Calculations on orthorhombic YNbO4 (space group Cmc21, #36) with r2SCAN yield a static dielectric constant of 36.9.

With Hartree-Fock, we obtain for Si2CN4 (space group Aea2) (+2.25% shear strain between [001] and [100]) a calculated smallest direct gap of 13.00 eV.

With LDA, we obtain for half-Heusler LuNiBi (space group F-43m) a volume of 20.1 Å³/atom.

With SCAN0, we obtain for tetragonal CuGa3As2Se2 (space group P-4m2, #115) (at 4.5 GPa) a calculated band gap of 2.17 eV.

With PET-OMat-S (machine-learned potential), we obtain for monoclinic La6SbPSe4 (space group C2/m, #12) a bulk modulus of 63 GPa.

Calculations on RbVI6 (space group C2/m) with PBEsol yield a density of states within about 0.2 eV of the Fermi level of 0.843 states/eV per atom, a spin polarisation near the Fermi level of 57.95 % and a largest spin moment on one atom of 1.210 μB.

Calculations on rhombohedral Sc2OSeF2 (space group R-3m, #166) with r2SCAN+rVV10 yield a formation energy of -3.45 eV/atom.

Calculations on tetragonal TaFePtPd (space group I-4m2, #119) (-1% biaxial strain in the (001) plane) with r2SCAN yield a lowest optical phonon at the zone centre (negative if imaginary) of 123.3 cm⁻¹.

With optPBE-vdW, we obtain for triclinic BaHfSe3 (space group P-1, #2) (remark: doubtful: the gap is so narrow that the bands may be inverted) an electron effective mass of 0.22 m_e.

Calculations on monoclinic SrZrP2O8 (space group C2/m, #12) with HSE06 yield a volume of 14.2 Å³/atom.

With MS-B86bl, we obtain for Mo4PdSi5 (space group P4/mmm) (remark: doubtful: it includes the strain energy of another functional's geometry) a formation energy of -0.15 eV/atom.

Calculations on geikielite (MgTiO3) (space group R-3) (+3% biaxial strain in the (11-20) plane) with r2SCAN yield a calculated band gap of 3.84 eV. Measurements on unstrained MgTiO3 (R-3) find a band gap of 3.7 eV (298 K).